Calculated properties

When an unsupported Ø 0.6 nm nanowire with [110] axial orientation, made of tetragonal TiAl [P4/mmm] (indices of the four-atom cell, 5 atoms per repeat, as Al3Ti2, 300 K, current along the wire) is calculated with RPBE on rescaled r²SCAN geometries (remark: not checked against measurements), the ballistic electrical conductance for a chemical potential shift of -0.2 eV is 2.27 G₀, the ballistic electrical conductance for a chemical potential shift of -0.1 eV is 2.72 G₀, the ballistic electrical conductance for a chemical potential shift of +0.1 eV is 3.04 G₀ and the ballistic electrical conductance for a chemical potential shift of +0.2 eV is 2.92 G₀.
We ran RPBE//rev-vdW-DF2 on the bond scission of adsorbed HCHO that gives CH2* and O* on molybdenum (321) and found that its energy barrier for the surface reaction from the adsorbed initial state is 0.44 eV and its saddle-point energy with respect to the gaseous reactant is -1.32 eV.
We ran HSE06 on the V_B–V_N complex in zinc blende BN (charge +2, spin 1, about C3v symmetry, nucleus: N with 4 B at 1.56 to 1.58 Å, 2.47 Å from the atom with the most spin, mean of 3 alike) and found that its isotropic hyperfine parameter A_iso of ¹⁴N is 2.78 MHz, its axial part b of the ¹⁴N hyperfine interaction (A∥ = a_iso + 2b) is 1.05 MHz, its quadrupolar coupling constant C_Q for nitrogen-14 is 0.15 MHz, its asymmetry parameter η is 0.24, its spin density integrated over the atom's Voronoi cell is 0.032 electrons and its atomic s spin population ρ_s (PAW sphere) is 0.002 electrons.
When V_Al in theta-Al2O3 (charge -2, spin 1/2, on the Al site with 4 O at a mean 1.77 Å, about Cs symmetry, nucleus: Al with 4 O at 1.73 to 1.77 Å, 3.18 Å from the atom with the most spin) is calculated with PBEsol on HSE06 geometries (remark: the isotropic part lacks core polarization), the isotropic hyperfine parameter a for ²⁷Al is -1.09 MHz and the axial hyperfine coupling constant b of ²⁷Al with A∥ = a + 2b is 0.49 MHz.
We ran r2SCAN on near-interfacial V_O defect containing 2 added H atoms, a-Al2O3 on a-In3GaZn2O8 (in the amorphous Al2O3, 0.4 Å away from interface 1) (remark: one site in one model; a lower structure may be missing; the passivant doesn't stay bonded at the defect; not checked against measurements) and found that its total energy gain from adding 2 free H atoms, with the Fermi level at the top of the valence band of amorphous In3GaZn2O8 is 7.84 eV, its E_bind(2 H) referenced to free atoms, positive for binding, at E_F = midgap of a-In3GaZn2O8 is 6.66 eV and its −ΔE for the capture of 2 free H atoms, E_F at the CBM of a-In3GaZn2O8 is 5.48 eV.
When vacancy-mediated migration of Sn in tetragonal CuAl2 [I4/mcm] (replacing aluminum, paired with a vacancy on the Al sublattice, rich limits from elemental solids or vacancy formation energy falling to zero, secondary compounds ignored) is calculated with PBEsol on r²SCAN geometries (remark: the same calculation in r2SCAN missed its lab check; an upper bound; diffusion in real samples may be far faster), the Cu-rich activation energy for diffusion via equilibrium vacancies is 1.74 eV and the Al-rich activation energy for diffusion via equilibrium vacancies is 2.00 eV.
We ran r²SCAN on HSE06 geometries on the B_C–H_i complex in 4H-SiC (4H polytype, charge -1, spin 1/2, on the quasi-cubic site of C, about Cs symmetry, nucleus: C with 4 Si at 1.87 to 1.89 Å, 3.44 Å from the atom with the most spin) (remark: this charge is never the stable one) and found that its spin density integrated over the atom's Voronoi cell is 0.025 electrons.
We ran rev-vdW-DF2//r²SCAN+rVV10 on the reaction O-H* + Hf(NMe2)4 → O-Hf(NMe2)3* + HNMe2 (Hf(NMe2)4 = tetrakis(dimethylamido)hafnium) on OH-terminated disordered RuO2 layer on Ru(0001) at 3.8 OH/nm², modelling native ruthenium oxide (1.57 nm² surface unit cell) (remark: r2SCAN+rVV10 missed its lab check on barriers; its electronic state is in doubt; one patch of a glass that a learned potential made) and found that its apparent barrier (transition state vs. separated reactants) is -2.79 eV.